Task: estimate the r2SCAN+rVV10 result for Si0.5Ge0.5(100)-(2×1), with one Cl on each dimer atom, after adsorbing 6.5 O per nm² (1.23 nm² cell) (remark: a rebuilt layer, which a real surface needn't reach; one random arrangement of the alloy).
Answer: mean Bader charge of lifted surface Ge bonded to 1 O from the added atoms, before modification 0.26 e and mean Bader charge after the modification, lifted surface Ge bonded to 1 O of the added atoms 1.26 e

Task: estimate the r2SCAN+rVV10 result for fluorinated MgO(111), with 13.1 bridging F per nm², after replacing 3.3 O per nm² by 2 F each (0.92 nm² cell) (remark: a rebuilt layer, which a real surface needn't reach).
Answer: average Bader charge, before surface modification, on surface Mg atoms that receive 1 added F 1.75 e, average Bader charge on surface Mg atoms with 1 added F, after surface modification 1.76 e, mean bond distance ⟨r⟩ before surface treatment for the surviving backbonds to F and O of a surface Mg atom to which the treatment attaches 1 new F 2.072 angstrom and ⟨d⟩ after modification (intact back bonds to F and O, surface Mg with 1 added F) 2.066 angstrom

Task: estimate the r2SCAN+rVV10 result for initially bare Al(100), after adsorbing 12.6 O per nm² (1.27 nm² cell) (remark: a rebuilt layer, which a real surface needn't reach).
Answer: average Bader charge, before surface modification, on surface Al atoms that receive 2 added O 0.00 e, average Bader charge on surface Al atoms with 2 added O, after surface modification 1.49 e, pre-modification average Al–Al back-bond distance (bonds that remain unbroken) at surface Al sites that bind 2 added O 2.831 angstrom and mean interatomic distance along intact Al–Al back bonds in the modified surface, for surface Al binding 2 added O 2.921 angstrom

Task: estimate the r2SCAN+rVV10 result for initially unpassivated copper (111) surface with fluorine adsorbed to an areal density of 13.7 atoms/nm² (A = 0.66 nm² per surface cell) (remark: a rebuilt layer, which a real surface needn't reach).
Answer: average Bader charge, before surface modification, on surface Cu atoms that receive 1 added F -0.02 e, average Bader charge on surface Cu atoms with 1 added F, after surface modification 0.26 e, pre-modification average Cu–Cu back-bond distance (bonds that remain unbroken) at surface Cu sites that bind 1 added F 2.513 angstrom and mean interatomic distance along intact Cu–Cu back bonds in the modified surface, for surface Cu binding 1 added F 2.520 angstrom

Q: What does r2SCAN+rVV10 give for bare NiAl(110) following bromine adsorption, 13.0 × 10¹⁴ cm⁻² Br added (A = 0.92 nm² per surface cell) (remark: a rebuilt layer, which a real surface needn't reach)?
A: The average Bader charge, before surface modification, on surface Ni atoms that receive 1 added Br is -1.81 e, the average Bader charge on surface Ni atoms with 1 added Br, after surface modification is -1.30 e, the initial mean bond distance to back-bonded Al neighbors, intact bonds, for surface Ni that takes up 1 added Br is 2.441 angstrom and the post-modification average Ni–Al back-bond distance (unbroken bonds) at surface Ni sites with 1 added Br is 2.431 angstrom.

Task: estimate the r2SCAN+rVV10 result for bare GaN(10-10) following fluorine adsorption, 18.3 × 10¹⁴ cm⁻² F added (A = 0.99 nm² per surface cell) (remark: a rebuilt layer, which a real surface needn't reach).
Answer: average Bader charge, before surface modification, on surface Ga atoms that receive 1 added F 1.65 e, average Bader charge on surface Ga atoms with 1 added F, after surface modification 1.76 e, initial mean bond distance to back-bonded N neighbors, intact bonds, for surface Ga that takes up 1 added F 1.931 angstrom and post-modification average Ga–N back-bond distance (unbroken bonds) at surface Ga sites with 1 added F 1.909 angstrom

Task: estimate the r2SCAN+rVV10 result for a rearranged form of amorphous Si3N4 with NH2 and NH, after replacing 1.7 NH2 per nm² by Br (1.16 nm² cell) (remark: one patch of a glass that a learned potential made).
Answer: average Bader charge, before surface modification, on surface Si atoms that receive 1 added Br 3.19 e, average Bader charge on surface Si atoms with 1 added Br, after surface modification 3.08 e, initial mean bond distance to back-bonded N neighbors, intact bonds, for surface Si that takes up 1 added Br 1.767 angstrom and post-modification average Si–N back-bond distance (unbroken bonds) at surface Si sites with 1 added Br 1.751 angstrom

Q: What does r2SCAN+rVV10 give for initially bare RuAl(110), after adsorbing 4.0 Cl per nm² (1.00 nm² cell) (remark: r2SCAN+rVV10's magnetism here may be an artefact)?
A: The average Bader charge, before surface modification, on surface Ru atoms that receive 1 added Cl is -1.83 e, the average Bader charge on surface Ru atoms with 1 added Cl, after surface modification is -1.58 e, the initial mean bond distance to back-bonded Al neighbors, intact bonds, for surface Ru that takes up 1 added Cl is 2.577 angstrom and the post-modification average Ru–Al back-bond distance (unbroken bonds) at surface Ru sites with 1 added Cl is 2.590 angstrom.